Relaxed structures from a DFT study of CH3CH(CH3)OH adsorbed on Mo(110) precovered with 2.3 acac per nm²

They can include metastable forms and reference structures, such as a clean host or a free molecule. Learned potentials proposed many of the starting structures, and made any amorphous part.

A slab (C23H36Mo100O9), relaxed in rev-vdW-DF2 with the first 50 atoms held:
168
Lattice="13.6343 0 0 -4.5448 12.8545 0 0 0 25" pbc="T T F"
Mo 0 0 6
Mo 2.727 0 6
Mo 5.454 0 6
Mo 8.181 0 6
Mo 10.907 0 6
Mo -0.909 2.571 6
Mo 1.818 2.571 6
Mo 4.545 2.571 6
Mo 7.272 2.571 6
Mo 9.998 2.571 6
Mo -1.818 5.142 6
Mo 0.909 5.142 6
Mo 3.636 5.142 6
Mo 6.363 5.142 6
Mo 9.089 5.142 6
Mo -2.727 7.713 6
Mo 0 7.713 6
Mo 2.727 7.713 6
Mo 5.454 7.713 6
Mo 8.181 7.713 6
Mo -3.636 10.284 6
Mo -0.909 10.284 6
Mo 1.818 10.284 6
Mo 4.545 10.284 6
Mo 7.272 10.284 6
Mo 0.909 1.286 8.226
Mo 3.636 1.286 8.226
Mo 6.363 1.286 8.226
Mo 9.089 1.286 8.226
Mo 11.816 1.286 8.226
Mo 0 3.856 8.226
Mo 2.727 3.856 8.226
Mo 5.454 3.856 8.226
Mo 8.181 3.856 8.226
Mo 10.907 3.856 8.226
Mo -0.909 6.427 8.226
Mo 1.818 6.427 8.226
Mo 4.545 6.427 8.226
Mo 7.272 6.427 8.226
Mo 9.999 6.427 8.226
Mo -1.818 8.998 8.226
Mo 0.909 8.998 8.226
Mo 3.636 8.998 8.226
Mo 6.363 8.998 8.226
Mo 9.089 8.998 8.226
Mo -2.727 11.569 8.226
Mo 0 11.569 8.226
Mo 2.727 11.569 8.226
Mo 5.454 11.569 8.226
Mo 8.181 11.569 8.226
Mo 5.481 0.027 10.423
Mo 8.198 0.009 10.415
Mo 7.28 2.57 10.449
Mo 9.09 5.131 10.436
Mo -1.799 5.161 10.426
Mo 6.372 5.154 10.408
Mo -0.011 7.714 10.442
Mo 5.452 7.685 10.412
Mo 10.907 7.706 10.427
Mo -3.607 10.311 10.422
Mo -4.514 12.853 10.444
Mo 2.761 0.007 10.458
Mo 1.803 2.56 10.464
Mo 4.514 2.583 10.492
Mo 10.022 2.554 10.491
Mo 12.718 2.568 10.499
Mo 3.626 5.116 10.495
Mo 0.907 5.162 10.455
Mo 2.725 7.707 10.474
Mo 8.155 7.727 10.48
Mo -0.906 10.294 10.476
Mo 1.796 10.299 10.464
Mo 4.535 10.287 10.46
Mo 7.268 10.271 10.478
Mo 6.357 12.842 10.451
Mo 6.422 1.282 12.535
Mo 10.004 6.369 12.53
Mo 0.889 1.17 12.621
Mo 8.145 3.908 12.574
Mo 1.742 6.405 12.629
Mo 4.548 6.364 12.643
Mo 3.635 8.939 12.552
Mo -1.839 8.983 12.595
Mo 0.873 8.976 12.647
Mo 9.128 8.977 12.619
Mo 5.392 11.516 12.624
Mo 8.143 11.476 12.629
Mo -2.735 11.567 12.643
Mo 2.724 11.568 12.644
Mo 11.828 1.175 12.653
Mo 9.099 1.298 12.654
Mo 3.678 1.374 12.654
Mo -0.045 3.83 12.662
Mo 2.625 3.837 12.719
Mo 5.579 3.867 12.661
Mo 10.874 3.951 12.703
Mo 7.317 6.447 12.662
Mo -0.894 6.459 12.668
Mo 6.188 8.922 12.682
Mo 0.039 11.68 12.7
O 2.385 9.921 14.059
O 10.522 1.698 14.229
O -0.364 1.369 14.281
O 3.56 2.788 14.316
O 2.576 5.386 14.272
O 7.103 7.88 14.285
O -2.231 10.319 14.314
O 5.893 10.363 14.296
C 0.143 10.373 14.469
C -0.238 2.728 14.647
C 8.297 8.556 14.625
H 0.074 9.254 14.646
C 8.29 10.03 14.625
C 1.498 10.944 14.568
C 7.135 10.945 14.627
C -1.11 11.108 14.636
C 10.758 3.008 14.699
C 4.78 3.387 14.695
C 12.138 3.478 14.723
C 3.846 5.852 14.697
C 4.857 4.822 14.832
H -2.275 6.575 14.946
O -1.3 6.536 15.08
H 5.756 1.534 15.237
H 9.144 10.427 15.187
H -1.393 4.401 15.297
H 5.75 5.154 15.369
H 8.775 3.247 15.501
H 9.194 6.81 15.505
H 1.042 7.553 15.503
H 3.198 7.777 15.463
H 1.659 2.397 15.636
H -2.349 12.545 15.643
C 5.563 2.535 15.665
H 3.083 11.912 15.68
H 6.217 12.61 15.653
C 0.709 2.918 15.813
C 9.822 3.405 15.811
C 3.833 6.93 15.756
C 9.035 7.875 15.75
C 2.055 11.551 15.836
C 7.029 11.885 15.806
C -1.394 12.022 15.804
H 6.531 2.993 15.907
H 4.855 7.315 15.892
H 10.002 8.368 15.919
H 7.962 12.451 15.937
H -0.616 12.786 15.923
H 0.939 3.985 15.951
H 9.946 4.465 16.07
H -1.279 8.329 16.146
H 1.441 12.397 16.167
C -0.95 7.281 16.289
C 0.552 7.216 16.427
H 4.987 2.403 16.602
H 0.88 6.183 16.616
H 2.067 10.793 16.642
H 0.248 2.529 16.742
H 10.017 2.795 16.714
H 3.477 6.532 16.726
H 8.446 7.928 16.687
H 6.826 11.306 16.726
H -1.467 11.439 16.743
H 0.889 7.853 17.259
H 10.879 6.68 17.366
C -1.663 6.666 17.485
H -1.337 5.624 17.626
H -1.417 7.231 18.397

A slab (C23H36Mo100O9), relaxed in rev-vdW-DF2 with the first 50 atoms held:
168
Lattice="13.6343 0 0 -4.5448 12.8545 0 0 0 25" pbc="T T F"
Mo 0 0 6
Mo 2.727 0 6
Mo 5.454 0 6
Mo 8.181 0 6
Mo 10.907 0 6
Mo -0.909 2.571 6
Mo 1.818 2.571 6
Mo 4.545 2.571 6
Mo 7.272 2.571 6
Mo 9.998 2.571 6
Mo -1.818 5.142 6
Mo 0.909 5.142 6
Mo 3.636 5.142 6
Mo 6.363 5.142 6
Mo 9.089 5.142 6
Mo -2.727 7.713 6
Mo 0 7.713 6
Mo 2.727 7.713 6
Mo 5.454 7.713 6
Mo 8.181 7.713 6
Mo -3.636 10.284 6
Mo -0.909 10.284 6
Mo 1.818 10.284 6
Mo 4.545 10.284 6
Mo 7.272 10.284 6
Mo 0.909 1.286 8.226
Mo 3.636 1.286 8.226
Mo 6.363 1.286 8.226
Mo 9.089 1.286 8.226
Mo 11.816 1.286 8.226
Mo 0 3.856 8.226
Mo 2.727 3.856 8.226
Mo 5.454 3.856 8.226
Mo 8.181 3.856 8.226
Mo 10.907 3.856 8.226
Mo -0.909 6.427 8.226
Mo 1.818 6.427 8.226
Mo 4.545 6.427 8.226
Mo 7.272 6.427 8.226
Mo 9.999 6.427 8.226
Mo -1.818 8.998 8.226
Mo 0.909 8.998 8.226
Mo 3.636 8.998 8.226
Mo 6.363 8.998 8.226
Mo 9.089 8.998 8.226
Mo -2.727 11.569 8.226
Mo 0 11.569 8.226
Mo 2.727 11.569 8.226
Mo 5.454 11.569 8.226
Mo 8.181 11.569 8.226
Mo 4.52 2.549 10.421
Mo 9.978 2.545 10.419
Mo 0.905 5.148 10.41
Mo 3.641 5.159 10.445
Mo 0.008 7.697 10.413
Mo 5.455 7.708 10.446
Mo 8.159 7.689 10.42
Mo 6.355 12.836 10.435
Mo 0.015 0.013 10.456
Mo 8.158 0.007 10.45
Mo 1.81 2.574 10.468
Mo 7.251 2.587 10.501
Mo 12.722 2.569 10.474
Mo 6.377 5.127 10.482
Mo 11.813 5.14 10.463
Mo 9.098 5.154 10.454
Mo 2.721 7.735 10.47
Mo 10.892 7.729 10.452
Mo -0.91 10.274 10.466
Mo 1.821 10.289 10.485
Mo 4.57 10.295 10.461
Mo 7.278 10.291 10.494
Mo 9.975 10.308 10.469
Mo -1.801 12.843 10.468
Mo 0.884 12.844 10.46
Mo 2.753 3.924 12.545
Mo 0.954 1.301 12.586
Mo 3.62 1.251 12.63
Mo 9.139 1.309 12.584
Mo 11.835 1.376 12.611
Mo 10.901 3.904 12.637
Mo 7.206 6.403 12.642
Mo -0.873 6.457 12.558
Mo 1.804 6.459 12.648
Mo 4.557 6.455 12.582
Mo 9.078 8.9 12.643
Mo -1.83 9.025 12.553
Mo -2.752 11.476 12.628
Mo 2.764 11.557 12.604
Mo 5.445 11.678 12.62
Mo 6.316 1.376 12.658
Mo 5.311 3.867 12.69
Mo 8.245 3.875 12.654
Mo 0.097 3.971 12.699
Mo 10.046 6.518 12.684
Mo 0.858 8.986 12.699
Mo 6.405 9.008 12.706
Mo 3.667 9.07 12.654
Mo 0.014 11.595 12.714
Mo 8.174 11.673 12.679
O -0.407 2.252 14.061
O 3.259 7.33 14.083
O 8.501 2.435 14.247
O 7.336 4.932 14.243
O -2.226 6.491 14.305
O 9.459 11.182 14.301
O 6.715 11.38 14.266
O 1.394 11.562 14.33
C 11.939 2.754 14.506
C 12.09 4.221 14.459
C 1.982 7.83 14.546
C 2.109 9.299 14.477
O 2.322 1.386 14.625
C 7.254 1.883 14.647
C 10.995 5.184 14.621
C 6.16 4.304 14.703
H -0.51 4.599 14.743
H 3.135 9.704 14.725
C 9.275 9.829 14.657
C 6.632 10.026 14.691
C 1.008 10.249 14.664
C 6.153 2.85 14.764
C 7.914 9.316 14.752
H 2.178 2.334 14.876
H 7.861 8.389 15.332
H -2.323 9.508 15.284
H 5.317 2.476 15.36
H -2.18 12.357 15.372
H 8.22 0.18 15.545
H 11.467 0.91 15.536
H 5.313 6.134 15.475
H 1.65 6 15.63
C 11.394 1.998 15.696
H 9.276 5.908 15.698
C 10.289 9.342 15.66
H 4.785 10.409 15.735
C 2.309 0.506 15.824
C 7.453 0.928 15.804
H 10.331 2.233 15.829
C 5.455 5.086 15.784
C 10.065 5.148 15.809
C 1.498 7.082 15.77
H -0.671 10.915 15.836
H 0.156 0.412 15.914
H 9.564 4.177 15.899
H 0.422 7.244 15.924
H 10.177 8.268 15.856
C 5.732 9.872 15.896
C 0.174 10.219 15.92
H 6.531 0.385 16.044
H 4.449 0.619 16.05
H 4.463 4.659 15.992
H 5.506 8.812 16.086
H -0.227 9.219 16.118
C 1.001 0.669 16.564
H 11.944 2.264 16.617
H -3.453 9.898 16.614
C 3.545 0.787 16.65
H 7.788 1.483 16.7
H 6.052 5.073 16.717
H 10.63 5.354 16.738
H 2.047 7.405 16.674
H 6.214 10.296 16.798
H 0.793 10.526 16.785
H 0.878 1.7 16.935
H 3.544 1.824 17.028
H -3.556 12.845 17.431
H 3.58 0.112 17.519

A slab (C23H36Mo100O9), relaxed in rev-vdW-DF2 with the first 50 atoms held:
168
Lattice="13.6343 0 0 -4.5448 12.8545 0 0 0 25" pbc="T T F"
Mo 0 0 6
Mo 2.727 0 6
Mo 5.454 0 6
Mo 8.181 0 6
Mo 10.907 0 6
Mo -0.909 2.571 6
Mo 1.818 2.571 6
Mo 4.545 2.571 6
Mo 7.272 2.571 6
Mo 9.998 2.571 6
Mo -1.818 5.142 6
Mo 0.909 5.142 6
Mo 3.636 5.142 6
Mo 6.363 5.142 6
Mo 9.089 5.142 6
Mo -2.727 7.713 6
Mo 0 7.713 6
Mo 2.727 7.713 6
Mo 5.454 7.713 6
Mo 8.181 7.713 6
Mo -3.636 10.284 6
Mo -0.909 10.284 6
Mo 1.818 10.284 6
Mo 4.545 10.284 6
Mo 7.272 10.284 6
Mo 0.909 1.286 8.226
Mo 3.636 1.286 8.226
Mo 6.363 1.286 8.226
Mo 9.089 1.286 8.226
Mo 11.816 1.286 8.226
Mo 0 3.856 8.226
Mo 2.727 3.856 8.226
Mo 5.454 3.856 8.226
Mo 8.181 3.856 8.226
Mo 10.907 3.856 8.226
Mo -0.909 6.427 8.226
Mo 1.818 6.427 8.226
Mo 4.545 6.427 8.226
Mo 7.272 6.427 8.226
Mo 9.999 6.427 8.226
Mo -1.818 8.998 8.226
Mo 0.909 8.998 8.226
Mo 3.636 8.998 8.226
Mo 6.363 8.998 8.226
Mo 9.089 8.998 8.226
Mo -2.727 11.569 8.226
Mo 0 11.569 8.226
Mo 2.727 11.569 8.226
Mo 5.454 11.569 8.226
Mo 8.181 11.569 8.226
Mo 8.158 0.007 10.45
Mo 4.521 2.549 10.421
Mo 9.979 2.544 10.419
Mo 0.905 5.148 10.41
Mo 3.642 5.159 10.444
Mo 0.008 7.697 10.413
Mo 5.455 7.708 10.446
Mo 8.159 7.689 10.42
Mo 6.355 12.836 10.435
Mo 0.016 0.014 10.456
Mo 1.81 2.574 10.468
Mo 7.251 2.587 10.5
Mo 12.722 2.568 10.475
Mo 6.377 5.127 10.482
Mo 11.813 5.14 10.463
Mo 9.099 5.154 10.454
Mo 2.721 7.736 10.47
Mo 10.893 7.729 10.452
Mo -0.91 10.274 10.466
Mo 1.821 10.289 10.486
Mo 4.57 10.295 10.461
Mo 7.278 10.29 10.494
Mo 9.975 10.308 10.468
Mo -1.801 12.843 10.468
Mo 0.884 12.844 10.46
Mo 2.754 3.923 12.545
Mo 3.619 1.25 12.629
Mo 0.955 1.299 12.587
Mo 9.139 1.308 12.584
Mo 11.835 1.375 12.612
Mo 10.902 3.904 12.636
Mo 7.205 6.403 12.642
Mo -0.872 6.457 12.557
Mo 1.805 6.458 12.647
Mo 4.558 6.455 12.582
Mo 9.079 8.9 12.642
Mo -1.829 9.024 12.553
Mo -2.752 11.476 12.627
Mo 2.764 11.556 12.604
Mo 5.444 11.678 12.619
Mo 6.318 1.376 12.657
Mo 5.312 3.866 12.69
Mo 8.245 3.874 12.651
Mo 0.1 3.971 12.699
Mo 10.047 6.518 12.684
Mo 0.859 8.986 12.7
Mo 6.407 9.008 12.707
Mo 3.668 9.07 12.655
Mo 0.014 11.596 12.713
Mo 8.175 11.673 12.681
O -0.405 2.252 14.063
O 3.258 7.33 14.083
O 8.507 2.438 14.248
O 7.337 4.931 14.242
O -2.224 6.491 14.304
O 9.461 11.181 14.302
O 6.716 11.373 14.262
O 1.392 11.563 14.329
C 11.941 2.754 14.506
C 12.091 4.221 14.458
C 1.98 7.831 14.545
C 2.109 9.301 14.478
O 2.324 1.383 14.626
C 7.261 1.883 14.645
C 10.996 5.184 14.62
C 6.16 4.301 14.701
H -0.509 4.6 14.741
H 3.135 9.704 14.728
C 9.278 9.828 14.657
C 6.636 10.021 14.695
C 1.007 10.249 14.663
C 6.157 2.846 14.761
C 7.919 9.314 14.757
H 2.184 2.332 14.876
H 7.867 8.385 15.336
H -2.315 9.496 15.267
H 5.322 2.469 15.357
H -2.172 12.356 15.376
H 8.233 0.183 15.542
H 11.461 0.911 15.538
H 5.316 6.13 15.479
H 1.647 6.001 15.626
C 11.393 2 15.696
H 9.278 5.909 15.697
C 10.299 9.338 15.652
H 4.788 10.407 15.734
C 2.312 0.505 15.826
C 7.459 0.925 15.8
H 10.331 2.24 15.829
C 5.458 5.08 15.786
C 10.065 5.148 15.808
C 1.494 7.083 15.767
H -0.675 10.913 15.834
H 0.16 0.403 15.912
H 9.563 4.177 15.897
H 0.418 7.245 15.919
H 10.183 8.265 15.853
C 5.735 9.871 15.9
C 0.173 10.222 15.92
H 6.54 0.376 16.032
H 4.466 4.654 15.993
H 4.452 0.621 16.055
H 5.508 8.811 16.092
H -0.222 9.221 16.125
C 1.002 0.665 16.563
H 11.944 2.264 16.617
H -3.43 9.897 16.605
C 3.546 0.791 16.654
H 7.786 1.479 16.701
H 6.057 5.064 16.717
H 10.63 5.353 16.737
H 2.042 7.405 16.673
H 6.215 10.297 16.801
H 0.792 10.536 16.783
H 0.874 1.698 16.927
H 3.544 1.829 17.028
H -3.554 12.847 17.434
H 3.579 0.118 17.523

A slab (C23H36Mo100O9), relaxed in rev-vdW-DF2 with the first 50 atoms held:
168
Lattice="13.6343 0 0 -4.5448 12.8545 0 0 0 25" pbc="T T F"
Mo 0 0 6
Mo 2.727 0 6
Mo 5.454 0 6
Mo 8.181 0 6
Mo 10.907 0 6
Mo -0.909 2.571 6
Mo 1.818 2.571 6
Mo 4.545 2.571 6
Mo 7.272 2.571 6
Mo 9.998 2.571 6
Mo -1.818 5.142 6
Mo 0.909 5.142 6
Mo 3.636 5.142 6
Mo 6.363 5.142 6
Mo 9.089 5.142 6
Mo -2.727 7.713 6
Mo 0 7.713 6
Mo 2.727 7.713 6
Mo 5.454 7.713 6
Mo 8.181 7.713 6
Mo -3.636 10.284 6
Mo -0.909 10.284 6
Mo 1.818 10.284 6
Mo 4.545 10.284 6
Mo 7.272 10.284 6
Mo 0.909 1.286 8.226
Mo 3.636 1.286 8.226
Mo 6.363 1.286 8.226
Mo 9.089 1.286 8.226
Mo 11.816 1.286 8.226
Mo 0 3.856 8.226
Mo 2.727 3.856 8.226
Mo 5.454 3.856 8.226
Mo 8.181 3.856 8.226
Mo 10.907 3.856 8.226
Mo -0.909 6.427 8.226
Mo 1.818 6.427 8.226
Mo 4.545 6.427 8.226
Mo 7.272 6.427 8.226
Mo 9.999 6.427 8.226
Mo -1.818 8.998 8.226
Mo 0.909 8.998 8.226
Mo 3.636 8.998 8.226
Mo 6.363 8.998 8.226
Mo 9.089 8.998 8.226
Mo -2.727 11.569 8.226
Mo 0 11.569 8.226
Mo 2.727 11.569 8.226
Mo 5.454 11.569 8.226
Mo 8.181 11.569 8.226
Mo 5.482 0.028 10.425
Mo 8.199 0.008 10.415
Mo 7.281 2.569 10.449
Mo 9.089 5.131 10.437
Mo -1.798 5.161 10.428
Mo 6.368 5.16 10.415
Mo -0.018 7.718 10.436
Mo 5.447 7.682 10.424
Mo 10.906 7.705 10.427
Mo -3.609 10.311 10.423
Mo -4.515 12.853 10.443
Mo 2.761 0.007 10.457
Mo 1.805 2.559 10.461
Mo 4.519 2.582 10.487
Mo 10.023 2.553 10.49
Mo 12.721 2.569 10.501
Mo 3.624 5.111 10.479
Mo 0.907 5.161 10.454
Mo 2.724 7.705 10.473
Mo 8.152 7.726 10.483
Mo -0.908 10.297 10.475
Mo 1.796 10.299 10.464
Mo 4.536 10.285 10.46
Mo 7.267 10.27 10.48
Mo 6.358 12.841 10.453
Mo 6.429 1.281 12.539
Mo 10.006 6.369 12.533
Mo 0.893 1.177 12.62
Mo 3.675 1.382 12.648
Mo 8.154 3.909 12.577
Mo 1.735 6.444 12.602
Mo 3.637 8.941 12.555
Mo -1.841 8.984 12.595
Mo 0.869 8.983 12.647
Mo 9.128 8.975 12.619
Mo 5.392 11.517 12.622
Mo 8.147 11.476 12.633
Mo -2.735 11.572 12.644
Mo 2.726 11.566 12.646
Mo 11.831 1.179 12.657
Mo 9.105 1.299 12.653
Mo -0.028 3.835 12.667
Mo 2.644 3.831 12.716
Mo 5.592 3.857 12.654
Mo 10.878 3.951 12.699
Mo 4.527 6.348 12.667
Mo 7.318 6.447 12.66
Mo -0.894 6.463 12.67
Mo 6.182 8.914 12.694
Mo 0.037 11.679 12.7
O 2.385 9.92 14.061
O 10.523 1.694 14.236
O 2.786 5.452 14.151
O -0.358 1.39 14.28
O 3.565 2.785 14.333
O 7.107 7.876 14.292
O -2.229 10.32 14.314
O 5.906 10.372 14.296
C 0.144 10.375 14.471
C 8.303 8.55 14.627
H 0.074 9.257 14.649
C 8.299 10.024 14.631
C 1.501 10.944 14.573
C 7.152 10.946 14.632
C -1.109 11.11 14.636
C -0.244 2.75 14.652
C 10.751 3.007 14.7
C 4.812 3.327 14.704
C 12.125 3.484 14.738
C 4.012 5.832 14.749
C 4.955 4.747 14.886
H -2.252 6.61 14.958
O -1.277 6.544 15.081
H 5.737 1.425 15.164
H 9.158 10.418 15.189
H -1.415 4.41 15.309
H 5.866 5.031 15.421
H 8.755 3.262 15.469
H 9.208 6.801 15.497
H 1.095 7.528 15.46
H 3.341 7.749 15.49
H 1.663 2.44 15.633
C 5.582 2.416 15.63
H -2.349 12.548 15.642
C 9.048 7.866 15.746
H 3.082 11.913 15.691
H 6.243 12.617 15.656
C 0.703 2.939 15.819
C 9.798 3.412 15.796
C 3.951 6.895 15.813
C 2.059 11.537 15.846
C 7.049 11.886 15.811
C -1.395 12.021 15.806
H 6.566 2.834 15.877
H 10.016 8.36 15.913
H 7.986 12.445 15.943
H -0.616 12.782 15.931
H 0.91 4.009 15.974
H 4.97 7.267 16.001
H 9.925 4.471 16.057
H -1.205 8.339 16.14
H 1.437 12.369 16.198
C -0.891 7.287 16.28
C 0.614 7.199 16.393
H 5.012 2.264 16.567
H 0.927 6.161 16.583
H 2.085 10.765 16.638
H 0.253 2.529 16.743
H 9.973 2.8 16.702
H 8.464 7.914 16.687
H 6.84 11.309 16.731
H -1.473 11.435 16.742
H 3.542 6.495 16.761
H 0.973 7.832 17.218
H 10.945 6.721 17.385
C -1.595 6.688 17.49
H -1.286 5.641 17.63
H -1.327 7.253 18.395
